Computed values

1. BaAgSbSe3 (P2_1/m, No. 11), (010) surface plane, t_film = 10.6 Å: optB88-vdW electron affinity χ 3.54 eV
2. GeSi3 (Pmmn), (001) surface, 10.9 Å film, hydrogen-capped: LDA electron affinity χ 3.77 eV
3. H3OBr (R3m, No. 160), free-standing 2D crystal, 1 monolayer: r²SCAN+D3(BJ) (remark: doubtful) electron affinity χ 2.08 eV
4. SnS2 (R-3m, No. 166), free-standing 2D crystal, layer count 2: rVV10 electron affinity χ 5.58 eV [experiment: SnS2 (P-3m1): electron affinity 4.16 eV (single crystal, 300 K, slight surface contamination, possible band bending, XPS and IPES)]
5. BeZn3S2Se2 (R3m), (11-20) surface, 5.7 Å film: SG4 electron affinity χ 3.59 eV
6. LiMgH3 (R-3, No. 148), (11-20) surface plane, t_film = 7.4 Å: vdW-DF-cx electron affinity χ 1.80 eV
7. Bi2Sb2Te3Se3, free-standing 2D crystal: r²SCAN+D3(BJ) (remark: doubtful) electron affinity χ 4.82 eV
8. Sb2Te3, free-standing 2D crystal: PBEsol electron affinity χ 4.30 eV
9. MgGeSb2 (P3m1, No. 156), (11-20) surface plane, t_film = 4.4 Å: PBEsol electron affinity χ 4.28 eV
10. Cd4ZnS3Se2 (Cm, No. 8), (010) surface plane, t_film = 4.1 Å: HSE03 electron affinity χ 3.50 eV
11. ordered W0.5Mo0.5S2, neutral molybdenum vacancy in a sheet, 24-atom supercell: rSCAN electron affinity χ 5.73 eV
12. LiSrP (P-6m2, No. 187), (11-20) surface plane, t_film = 6.4 Å: TASK electron affinity χ 1.17 eV
13. SnB2O3F2 (P31m, No. 157), free-standing 2D crystal, 1 monolayer: r²SCAN+rVV10 (remark: doubtful) electron affinity χ 6.04 eV
14. Al2Se3 (Imm2), (110) surface, 18.1 Å film: HSE03 electron affinity χ 3.91 eV
15. Sr2SeBr2 (R-3m, No. 166), free-standing 2D crystal, 1 monolayer: HLE17 electron affinity χ 3.78 eV
16. GaP (R-3m), (0001) surface, 6.4 Å film: r2SCAN electron affinity χ 2.85 eV [experiment: GaP (zincblende, F-43m): electron affinity 3.8 eV (298 K)]